At the r2SCAN+rVV10 level, a Co atom (bonded to H, 4 C and Co, and to Rh of the surface) of intact adsorbed dicobalt hexacarbonyl tert-butylacetylene on clean Rh(111) (surface coverage 1.01 nm⁻²) (remark: partly dissociated, with a bond stretched by over 18%; at best metastable, as a reacted form is lower) shows a Co–H bond length of 1.72 angstrom, a shortest Co–C bond of 1.74 angstrom, a distance from Co to its farthest bonded C neighbor of 2.19 angstrom, a bonded Co–Co distance of 2.71 angstrom, a bond length between adsorbate Co and surface Rh of 2.71 angstrom and a vertical position with respect to the top non-H surface atom prior to adsorption of 2.3 angstrom.